ωB97M-V//ωB97X-D3(BJ) gives the gas-phase dissociation TaO2(OH)⁺ → TaO(OH)⁺ + O (remark: not checked against measurements) a 0 K dissociation energy of 4.25 eV.
a collision-limit estimate on ωB97M-V//PBE0-D3(BJ) predicts that the gas-phase reaction Zr(NMe2)3(O2CH) → Zr(NMe2)3 + O2CH (remark: not checked against measurements; the functionals disagree widely) has a log10(k∞,max/s⁻¹) at 200 °C of -42.5, a log10(k∞,max/s⁻¹) at 300 °C of -31.8 and a log10(k∞,max/s⁻¹) at 400 °C of -24.2.
r²SCAN+rVV10 gives the reaction [C6H17NSi2]H* + Ru(EtCp)2 → [C6H17NSi2]Ru(EtCp)* + EtCpH (Ru(EtCp)2 = bis(ethylcyclopentadienyl)ruthenium) at a full inhibitor layer of hexamethyldisilazane (bound by SiMe3(NHSiMe3) → Si2C6H18N* + ½ H2; 1.9 per nm²), less one molecule per cell, on bare (0001) face of ruthenium (1.57 nm² supercell) (remark: other bonds change too) an interatomic distance between the reacting hydrogen and carbon atoms at the transition state of 1.31 Å, an interatomic distance between the reacting ruthenium and nitrogen atoms at the transition state of 2.19 Å, an interatomic distance between the reacting nitrogen and hydrogen atoms at the transition state of 1.43 Å, a rTS(Ru–C), shortest of 5 reacting contacts of 2.15 Å and a longest reacting Ru–C distance at the TS (of 5) of 3.24 Å.
r²SCAN+rVV10//rev-vdW-DF2 gives the reaction CH2C(CH2)NC(CH3)NCCH2* → CH3C(N)NC(CH2)CH2* + CH2C* on Ni-terminated δ-Ni2Si(100) (axes b < a < c) (remark: the same calculation in rev-vdW-DF2 missed its lab check) a transition-state energy relative to the adsorbed reactant of 1.36 eV.